DFT results

crystal	symmetry	case	method	remark	result
BaSc2Ni9	R-3m	-	SOGGA	-	average DOS within approximately ±0.4 eV of the Fermi level 1.077 states/eV per atom; spin polarization near the Fermi level -4.98 %; largest single-site spin moment (m$_{max}$) 0.060 μ_B
orthorhombic Al$_2$Mn$_3$B$_2$	Cmmm, no. 65	-	GGA-PBEsol	-	computed energy gap 0.0 eV
trigonal RhMgRbCl$_6$	P312, no. 149	-	r²SCAN	-	formation energy per atom -1.6 eV atom⁻¹
MgZnBi	-	sheet	PBEsol+SOC	-	workfunction 4.0 eV
orthorhombic InAu$_2$Mg$_3$	Pmc2$_1$, no. 26	-	r²SCAN	-	a-axis length 4.409 Å; length of lattice vector b 8.557 Å; c lattice constant 6.234 Å; ρ$_{calc}$ 8.214 g cm⁻³; mean nearest-neighbour distance 2.768 Å; shortest interatomic distance 2.705 Å
TiTa2Mo5	I4/mmm	-	GGA-PBEsol	-	average DOS within approximately ±0.4 eV of the Fermi level 0.780 states/eV per atom
AgSn5	Fmmm	In substituting for Ag, 1 in 4	MS1	doubtful: it includes the strain energy of another functional's geometry	energy of substitution 0.3 eV
tetragonal Ag$_3$ZnCu$_2$Y$_6$	I4mm, no. 107	-	PET-OMAD-S (machine-learned potential)	-	atomic volume 22 Å³ per atom
rhombohedral LaMg$_8$Sb$_6$ (10-11)	R-3, no. 148	13.3 Å thick film	SCAN+rVV10	-	average DOS within approximately ±0.2 eV of the Fermi level 0.341 states/eV per atom
triclinic ordered GaAs$_{0.375}$Sb$_{0.625}$	P1, no. 1	-	MS-B86bl	-	average DOS within approximately ±0.4 eV of the Fermi level 0.042 states/eV per atom
hexagonal OsZrAs (10-10)	P-62m, no. 189	17.0 Å thick film	r²SCAN	-	surface energy 2.1 J/m^2
Ba2Sr6Ca	C2/m	(100) surface, 12.6 Å film	r2SCAN+SOC	doubtful: it includes the strain energy of another functional's geometry	surface energy 0.4 J/m^2
InSb3Se6	P21/m	(010) surface, 4.1 Å film	HSE	-	computed min. direct gap 2.061 eV
monoclinic AlNb$_9$B$_{17}$	Cm, no. 8	intermediate pair	r²SCAN	-	closest separation of the Al atom pair 3.010 Å
orthorhombic Cu$_3$Au	Pmmm, no. 47	neutral V$_{Au}$, gold-rich, 32 atoms/cell	GGA-PBEsol	-	E$_f$ 1.4 eV
CrIr2Rh	I4/mmm	(100) surface, 7.5 Å film	PET-OMat-S (machine-learned potential)	-	surface energy 2.9 J/m^2